First-principles data

Within linear response in r²SCAN, MoAl12 (Im-3) is found to have an EPC constant λ of 0.30.

the Mo-Pt compound MoPt<sub>2</sub> (Immm, orthorhombic) was studied in linear response in PBEsol, where its EPC constant λ equals 0.46.

Within linear response in r²SCAN, the Ba-Pd-Ag compound Ba<sub>6</sub>Pd<sub>2</sub>Ag (P-31m, trigonal) is found to have an EPC constant λ of 0.202.

Sn3Se4 (R-3m) was studied in linear response in PBEsol, where its EPC constant λ equals 0.602.